tetragonal Cr₂HF (space group P4̄m2), pressurized to 1.5 GPa by r2SCAN (remark: not the ground state) => magnetic moment 1.52 μB/atom
tetragonal intermetallic AuBi₃ (space group P4/mmm), pressurized to 4 GPa by WC => electronic DOS in a window of about ±0.2 eV centered on the Fermi energy 0.444 states/eV per atom, mean Fermi speed 11.40 10⁵ m/s
orthorhombic RuOS (space group Cmmm) by PBE => electronic DOS in a window of about ±0.2 eV centered on the Fermi energy 0.666 states/eV per atom
trigonal MgZnAsCl (space group P3m1) by HSE06 => computed band gap 0.35 eV